{"compound": "4H-SiC (P63mc) with Sb on 6.25% of the C sites (3.0×10²¹ cm⁻³)", "system": "periodic array of neutral dopants, site beside 4 Si (hexagonal), at the undoped r2SCAN lattice, site symmetry 3m, no spin-orbit coupling", "method": "r2SCAN meta-GGA", "remark": "not checked against measurements; another form is close in energy, and other methods may prefer it; the valence band edge is ill-defined", "calculated mean energy of the second-lowest majority-spin impurity band in the gap (above the valence band edge) [eV]": 0.92, "calculated bottom of the second-lowest majority-spin impurity band in the gap (above the valence band edge) [eV]": -0.050, "calculated top of the second-lowest majority-spin impurity band in the gap (above the valence band edge) [eV]": 1.78, "filling of the second-lowest majority-spin impurity band in the gap [%]": 99, "share on Sb of the second-lowest majority-spin impurity band in the gap [%]": 43, "weight of the second-lowest majority-spin in-gap impurity band on the atoms neighboring Sb [%]": 20}
{"compound": "Al-doped 3C-SiC (F-43m) with 3.7% of the C sites substituted (1.8×10²¹ cm⁻³)", "system": "without spin-orbit coupling, periodic arrangement of neutral dopant atoms, undoped bulk r2SCAN cell dimensions", "method": "TASK on r2SCAN geometries", "remark": "not checked against measurements; the valence band edge is ill-defined", "calculated mean energy of the second-lowest majority-spin impurity band in the gap (above the valence band edge) [eV]": 1.32, "calculated bottom of the second-lowest majority-spin impurity band in the gap (above the valence band edge) [eV]": 0.99, "calculated top of the second-lowest majority-spin impurity band in the gap (above the valence band edge) [eV]": 1.65, "filling of the second-lowest majority-spin impurity band in the gap [%]": 99, "share on Al of the second-lowest majority-spin impurity band in the gap [%]": 20, "weight of the second-lowest majority-spin in-gap impurity band on the atoms neighboring Al [%]": 30}
{"compound": "hexagonal GaN (P63mc) with Ge substituting for 2.78% of the N atoms (1.2×10²¹ cm⁻³)", "system": "without spin-orbit coupling, periodic arrangement of neutral dopant atoms, undoped bulk r2SCAN cell dimensions", "method": "LAK on r2SCAN geometries", "remark": "not checked against measurements; the valence band edge is ill-defined", "calculated mean energy of the second-lowest majority-spin impurity band in the gap (above the valence band edge) [eV]": 0.82, "calculated bottom of the second-lowest majority-spin impurity band in the gap (above the valence band edge) [eV]": 0.71, "calculated top of the second-lowest majority-spin impurity band in the gap (above the valence band edge) [eV]": 1.07, "filling of the second-lowest majority-spin impurity band in the gap [%]": 100, "share on Ge of the second-lowest majority-spin impurity band in the gap [%]": 29, "weight of the second-lowest majority-spin in-gap impurity band on the atoms neighboring Ge [%]": 23}
{"compound": "4H-SiC (P63mc) with Bi on 6.25% of the C sites (3.0×10²¹ cm⁻³)", "system": "periodic array of neutral dopants, site beside 4 Si (hexagonal), at the undoped r2SCAN lattice, site symmetry 3m, no spin-orbit coupling", "method": "r2SCAN meta-GGA", "remark": "not checked against measurements; another form is close in energy, and other methods may prefer it; the valence band edge is ill-defined", "calculated mean energy of the second-lowest majority-spin impurity band in the gap (above the valence band edge) [eV]": 1.14, "calculated bottom of the second-lowest majority-spin impurity band in the gap (above the valence band edge) [eV]": 0.31, "calculated top of the second-lowest majority-spin impurity band in the gap (above the valence band edge) [eV]": 2.20, "filling of the second-lowest majority-spin impurity band in the gap [%]": 97, "share on Bi of the second-lowest majority-spin impurity band in the gap [%]": 32, "weight of the second-lowest majority-spin in-gap impurity band on the atoms neighboring Bi [%]": 24}